## HfBi2 (I4/mcm)
r²SCAN+rVV10 results
V/N: 25.9 Å3/atom

## HfV2Ni9 (P4/mmm)
DFT-r2SCAN results
V/N: 11.6 Å3/atom

## ZrIrIn2 (Cmcm)
DFT-r2SCAN results
V/N: 20.4 Å3/atom

## Li2FeTeO6 (P1)
r²SCAN+U results
V/N: 9.7 Å3/atom